{"compound": "NaBiSn2O6", "space_group": "No. 99", "system": "at 3 GPa", "method": "GLLB-SC", "mean electron mass [m_e]": 0.34}
{"compound": "ZnV2O6", "space_group": "No. 5", "system": "+0.5% uniaxial strain along [001]", "method": "DFT (PBEsol)", "longest distance from V to its first shell of neighbours [Å]": 1.662}
{"compound": "Hf2SnS3Se3", "system": "two-dimensional structure, -1.5% biaxial strain in its plane", "method": "DFT (PBE)", "ionization energy [eV]": 5.82}
{"compound": "GeSi5N8", "space_group": "No. 82", "system": "+3% biaxial strain in the (100) plane", "method": "DFT (r2SCAN)", "mean electron mass [m_e]": 0.65}